At the r2SCAN+rVV10 shifted to the HSE06 gap level, RbDy2Cl7 (Pnma) shows a refractive index n along [100] at λ = 589 nm of 1.77, an index of refraction along b at a wavelength of 589 nm of 1.81 and an index of refraction for c-polarized light (589 nm) of 1.80. According to r2SCAN+U shifted to the HSE06 gap, Li8Mn2Pa2O11 (P1) has a refractive index for 589 nm light polarised at an angle of 3° to the a-axis of 1.89, a refractive index (589 nm, 35° from c) of 1.99 and a 589 nm refractive index along an indicatrix axis inclined at 27° to b of 2.02.